| Formula | Case | Theory | Remark | E$_{FS}$ relative to neutral site + H$_2$(g) [eV] |
|---|---|---|---|---|
| a regular In-O bond near the interface of amorphous Al2O3 on bixbyite In2O3(001) | 0.3 Å into the amorphous Al2O3 from interface 1, total charge 0, reaction: In-O + H2 → In-H + H-O | r²SCAN | one path at one site in one model; the bonds that change differ from those named; the products have a lower arrangement; not checked against measurements | 0.63 |
| an O vacancy near the interface of amorphous Al2O3 on β-Ga2O3(-201) | 1.4 Å into the amorphous Al2O3 from interface 1, total charge 0, reaction: the O vacancy + H2 → 2 H on its cations | r2SCAN+rVV10 | one path at one site in one model; not checked against measurements | -0.70 |
| an O vacancy near the interface of HfO2/SiO2 on Si0.75Ge0.25(001) strained to Si | 2.6 Å into the amorphous SiO2 from interface 1, the upper (001) face of Si0.75Ge0.25 against SiO2, total charge 0, reaction: among the atoms of Si-Si + H2, a step that breaks H-H and forms Hf-O, Si-H and Si-H | HSE | one path at one site in one model; not checked against measurements | -2.15 |
| oxygen vacancy (V_O) close to the interface between amorphous Al$_2$O$_3$ and amorphous InGa$_3$Zn$_2$O$_8$ | 0.4 Å into the amorphous Al2O3 from interface 2, total charge 0, reaction: among the atoms of the O vacancy + H2, a step that breaks Ga-H, Zn-O, Zn-O, O-Al and O-H and forms Ga-H, Zn-O, Zn-O, O-Al, Al-H, Al-O and Al-H | r²SCAN | one path at one site in one model; not checked against measurements | -0.12 |
| oxygen vacancy (V_O) close to the interface between amorphous Al$_2$O$_3$ and amorphous InGaZn$_4$O$_7$ | 5.2 Å into the amorphous Al2O3 from interface 1, total charge 0, reaction: the O vacancy + H2 → 2 H on its cations | HSE | one path at one site in one model; may include a change elsewhere in the stack; not checked against measurements | -0.91 |
| oxygen vacancy (V_O) close to the interface between amorphous Al$_2$O$_3$ and amorphous In$_3$GaZn$_2$O$_8$ | 0.4 Å into the amorphous Al2O3 from interface 1, total charge 0, reaction: the O vacancy + H2 → 2 H on its cations | HSE | one path at one site in one model; may include a change elsewhere in the stack; not checked against measurements | -0.62 |
| oxygen vacancy (V_O) close to the interface between amorphous HfO$_2$ and amorphous In$_3$GaZn$_2$O$_8$ | 1.2 Å into the amorphous HfO2 from interface 2, total charge 0, reaction: the O vacancy + H2 → 2 H on its cations | RPBE | one path at one site in one model; an end point may not be fully relaxed; may include a change elsewhere in the stack; not checked against measurements | 0.39 |
| an O vacancy near the interface of amorphous HfO2 on amorphous SiO2 | 2.0 Å into the amorphous HfO2 from interface 1, total charge 0, reaction: among the atoms of the O vacancy + H2, a step that breaks Hf-H, Hf-O, Hf-H, Hf-O, Hf-O and Hf-H and forms Hf-O, Hf-H, Hf-O, Hf-O, Hf-O, Hf-O, Hf-H, Hf-H and O-Si | r2SCAN+rVV10 | one path at one site in one model; may include a change elsewhere in the stack; not checked against measurements | -1.07 |